formula; system; theory; isotropic hyperfine parameter a for ¹⁷O [MHz]; A_dip(¹⁷O) (A∥ = A_iso + 2A_dip) [MHz]; ¹⁷O quadrupole coupling constant [MHz]; spin density integrated over the atom's Voronoi cell [electrons]
low quartz (silica); O-site S (S(O)), charge +1, spin 1/2, about C1 symmetry, nucleus: O with 2 Si at 1.62 Å, 3.11 Å from the atom with the most spin; PBEsol on HSE06 geometries; -9.02; -5.20; -4.94; 0.034